KAcSnPbSe₄ in I-4m2, No. 119 was studied in HSE06 (remark: doubtful: the cell and its end members may not have kept one structure), where its energy of mixing from KAcPb2Se4 and KAcSn2Se4 in the I4/mmm structure equals 0.404 meV/atom.
Within r2SCAN, WRu2Li in Fm-3m (on the lattice of WRu2Zn) is found to have a resistivity at 300 K of 20.4 μΩ cm.